{"formula": "HfZrCN", "sg": "P3m1", "case": "neutral Zr-on-Hf antisite (site 1 of 3), 36-atom cell, from the pure elements", "xc": "MS-PBEl", "remark": "doubtful: it includes the strain energy of another functional's geometry", "formation energy [eV]": 0.05}
{"formula": "scandium nickel phosphide (Sc3Ni7P4)", "sg": "C2/m", "case": "neutral vacant Ni site (site 4 of 4), 28 atoms per supercell, pure elements as reference", "xc": "r2SCAN+rVV10", "formation energy [eV]": 1.33}
{"formula": "tantalum molybdenum carbide (Ta6MoC7)", "sg": "C2/m", "case": "neutral vacant Ta site (site 1 of 3), 42 atoms per supercell, pure elements as reference", "xc": "SG4", "remark": "doubtful: it includes the strain energy of another functional's geometry", "formation energy [eV]": 4.39}
{"formula": "WPdNi2Ge2", "sg": "P4mm", "case": "neutral Pd-on-Ni antisite, 24-atom cell, from the pure elements", "xc": "r2SCAN+rVV10", "formation energy [eV]": 0.37}